According to r²SCAN on r²SCAN+rVV10 geometries, reacted TiI4 (split into ITi (on O and Ru) and 3 × I (on Ru)) on 0.25 ML O(hcp)/Ru(0001)-(2×2) (coverage = 0.99/nm2) (remark: other products may be lower) has a post-adsorption work function φ of 5.17 eV.

At the HSE06 hybrid DFT level, wz-AlN with Y on 8.33% of all cation sites, added plane by plane to adjacent (0001) layers (no applied stress or strain, Al44Y4N48 cell, mono-domain) (remark: not checked against measurements) shows an elastic constant C11 of 356 GPa, an elastic constant C12 of 134 GPa, an elastic constant C13 of 116 GPa, an elastic constant C33 of 329 GPa and an elastic constant C44 of 99 GPa.